BaCu2Al (Pmmn), (010) surface, 13.9 Å film; HSE06; electron work function 3.30 eV
Zr2Co2Al (P4/mbm), (100) slab, 3.4 Å thick film; PBEsol+DMFT; theoretical bandgap 0.00 eV
Ta7GeCo4 (Cm), pair arrangement: intermediate; r2SCAN+SOC; defect–defect interaction energy (negative if attractive) -0.266 eV
Sr2AlNbO6 (Fm-3m), Se-for-Al substitution (Se_Al), 1 of 4 replaced; HSE06 (remark: doubtful); net μ_spin per cell 1 Bohr magnetons
AcScTeO6 (P312), neutral O vacancy, 27-atom cell, from the pure elements; LDA (remark: doubtful: it includes the strain energy of another functional's geometry); formation enthalpy 3.59 eV
Pd3Zn2Al2 (R-3m), (0001) slab, 20.4 Å thick film; HSE06 (remark: doubtful: it includes the strain energy of another functional's geometry); surface energy σ 1.14 J/m²
L21 MnFe2Ge; r2SCAN; N(E) within ~0.2 eV of EF 0.904 states/eV per atom; average electron speed at the Fermi level 2.582 10⁵ m/s; spin polarization near the Fermi level -18.73 %; maximum local spin moment 2.278 Bohr magnetons
Hf4C3 (R-3m), (11-20) surface, 6.5 Å film; HSE06 (remark: doubtful: it includes the strain energy of another functional's geometry); surface energy σ 3.12 J/m²
MnS6F2 (C2/m); HSE12s (remark: not the ground state); net spin moment 0.56 μB per atom
Ag2MnSnS4 (I-42m), Pb-for-Ag substitution (Pb_Ag), 1 of 8 replaced; HSE06 (remark: doubtful: it includes the strain energy of another functional's geometry); substitution energy E_sub 1.21 eV
Y6FeSn2 (P-62m), (10-10) slab, 7.0 Å thick film; HSE06 (remark: doubtful: it includes the strain energy of another functional's geometry); surface energy σ 1.19 J/m²
CoO8Cl2, atomically thin sheet; HSE12s; theoretical largest gap near EF 6.629 eV; theoretical HOMO-LUMO gap 6.629 eV; maximum local spin moment 2.797 Bohr magnetons
H2Cd2O3, neutral missing H atom (v_H) in a sheet, 28-atom simulation cell; BLYP (remark: doubtful); electron work function 4.45 eV
LaZnRhGe2 (I-4m2), (100) slab, 8.3 Å thick film; r2SCAN; surface energy σ 1.25 J/m²
InSn (I41/amd); rVV10 (remark: doubtful: it includes the strain energy of another functional's geometry); ΔEf 0.03 eV per atom
La3Pt2NiZnSn2 (Amm2), (110) slab, 7.8 Å thick film; r2SCAN; surface energy σ 1.19 J/m²
Co3Pd2Ni3 (R3m); PBEsol; atomic volume 11.6 Å^3/atom
Pd4S (P-421c); PET-MAD-S 1.6 (machine-learned potential); ΔEf -0.24 eV per atom; vs lab value: formation enthalpy = -16.5 kcal/mol (298 K)
Rb2PdI6 (Fm-3m), (111) surface, 19.1 Å film; HSEsol; theoretical bandgap 0.67 eV
BaSrPdAg (F-43m), (110) slab, 16.2 Å thick film; MS1 (remark: doubtful: it includes the strain energy of another functional's geometry); surface energy σ 0.43 J/m²
RbNaMgO2 (C2/c); PBEsol; G_VRH 15.47 GPa; Young's modulus E in the Hill approximation 42.34 GPa; Poisson's ratio νH in the Hill approximation 0.368; longitudinal acoustic velocity (polycrystalline average) 4.636 km s⁻¹; polycrystalline shear wave velocity 2.116 km s⁻¹
TlCrC2O6 (R-3), neutral Cr self-interstitial (Cr_i), 30-atom simulation cell; r2SCAN (remark: doubtful); maximum local spin moment 3.619 Bohr magnetons
MnTiF6 (Fm-3m), (001) slab, 4.0 Å thick film; PBEsol; theoretical bandgap 1.18 eV
Si2CGe (Pmc21), neutral Si vacancy (site 3 of 4), 32-atom cell, from the pure elements; HSE06 (remark: doubtful: it includes the strain energy of another functional's geometry); formation enthalpy 1.48 eV